Computed values

crystal; system; theory; remark; result
Ru(0001) (clean surface); "reaction [C2H5S]* + Hf(NMe2)4 → NMe2* + [C2H5S]Hf(NMe2)3 (Hf(NMe2)4 = tetrakis(dimethylamido)hafnium) at a full inhibitor layer of diethyl disulfide (bound by Et2S2 → 2 C2H5S*; 2.5 per nm²), less one molecule per cell,, lateral cell area 1.57 nm², under 10 Pa of gas"; transition-state theory on r2SCAN+rVV10; "not checked against measurements; an unconfirmed saddle; with estimated vibrations"; "log10(ν / s⁻¹) of the reaction out of the adsorbed state at 250 °C 13.1; log10(k/s⁻¹) from the adsorbed state at 250 °C 2.1"
amorphous HfO2 surface bearing 6.7 OH groups per nm²; reaction O-H* + Si3H8 → O-SiH(SiH3)2* + H2, surface cell area 1.19 nm²; r2SCAN+rVV10; one patch of a glass that a learned potential made; length of the new Si-O bond in the product 1.63 Å
clean TiN(100); "reaction Mo(CO)6 → Mo(CO)5* + CO* at a full inhibitor layer of CF3COOH (bound by CF3COOH → C2O2F3* + ½ H2; 5.6 per nm²), surface cell area 1.78 nm²"; r2SCAN+rVV10; "not checked against measurements; a surface atom is drawn up, over an unknown barrier; from a constrained structure, not a true saddle"; "transition-state energy relative to the separated reactants 4.27 eV; barrier height measured from the adsorbed state 4.63 eV; shift of the transition-state energy by the inhibitor, inhibited less uninhibited surface, each at its best site 5.36 eV"
Cu(111) (clean surface); "reaction [C6H6N]* + Ru(acac)2(CO)2 → acac* + [C6H6N]Ru(acac)(CO)2 (Ru(acac)2(CO)2 = bis(acetylacetonato)dicarbonylruthenium) at a full inhibitor layer of aniline (bound by aniline → C6H6N* + ½ H2; 5.4 per nm²), less one molecule per cell,, surface cell area 1.48 nm²"; optB88-vdW//r2SCAN+rVV10; "not checked against measurements; a surface atom is drawn up, over an unknown barrier; an inhibitor lifts off the surface, over an unknown barrier; from a constrained structure, not a true saddle"; "transition-state energy relative to the separated reactants 2.06 eV; barrier height measured from the adsorbed state 2.84 eV"
(110)-oriented W with a (2×1) superstructure of O in threefold hollows (one O per two surface W atoms); "reaction [C4H9S]* + HfCl4 → Cl* + [C4H9S]HfCl3 at a full inhibitor layer of butanethiol (bound by BuSH → C4H9S* + ½ H2; 5.3 per nm²), surface cell area 1.70 nm²"; rev-vdW-DF2//r2SCAN+rVV10; "not checked against measurements; from a constrained structure, not a true saddle"; "transition-state energy relative to the separated reactants 4.01 eV; barrier height measured from the adsorbed state 4.34 eV"
amorphous SiO2 surface bearing 4.1 OH groups per nm²; "reaction O-[C3H9Si]* + TiI4 → O-TiI3* + [C3H9Si]I at a full inhibitor layer of (dimethylamino)trimethylsilane (bound by SiMe3(NMe2) + H* → SiC3H9* + C2H7N; 2.8 per nm²), less one molecule per cell,, surface cell area 1.45 nm²"; rev-vdW-DF2//r2SCAN+rVV10; "not checked against measurements; one patch of a glass that a learned potential made; the slab has a lower form"; "transition-state energy relative to the separated reactants 1.81 eV; barrier height measured from the adsorbed state 2.32 eV; reaction energy to the adsorbed products, relative to the separated reactants 0.18 eV; reaction energy from the separated reactants to the separated products 0.11 eV"